* aqueous Si–N bond cleavage in Si(NH<sub>2</sub>)(OH)<sub>2</sub>-NH<sub>2</sub> (Si3N4 cluster model) by H2O with the assistance of NH<sub>3</sub>, 3 further explicit waters, etchant at 1 mol/L, associative path: LC-ωPBE-D3(BJ)/SMD//B3LYP-D4 (remark: this method missed its lab check) Gibbs free energy of association of the separated reactants into the reactant complex at 25 °C 20.1 kJ mol⁻¹, first transition-state free energy with respect to infinitely separated reactants (silicon–oxygen bond formation and hydrogen transfer, 25 °C) 50.9 kJ mol⁻¹, Gibbs free energy of the first intermediate (adduct) relative to the separated reactants at 25 °C 15.7 kJ mol⁻¹, ΔG(separated reactants → adduct Int2) at 25 °C -1.1 kJ mol⁻¹, free energy of the third transition state (Si-N bond breaking) with respect to the isolated reactants at 25 °C 12.6 kJ mol⁻¹, relative Gibbs energy of the post-reaction complex (25 °C, separated reactants as zero) -36.4 kJ mol⁻¹
* chlorinated rutile TiO<sub>2</sub>(110) surface with 2.6 terminal and 2.6 bridging Cl atoms per nm², etch step *TiCl2 + HF(g) → *TiCl2-F + H (on 1 O), where F is shared with Ti (HF splitting its H-F bond), at a site where one Ti atom starts bonded to O at 1.83, O at 1.84, O at 1.96, O at 2.01, Cl at 2.47, Cl at 2.50 Å, 1.15 nm² cell: HSE06-D3(BJ)//r2SCAN+rVV10 (remark: not checked against measurements; a higher saddle may lie on the way; includes the strain of a crowded layer; sensitive to the slab's thickness; the saddle covers only a later part of the step) intrinsic barrier from the adsorbed state 1.38 eV, transition-state energy relative to the separated reactants 0.52 eV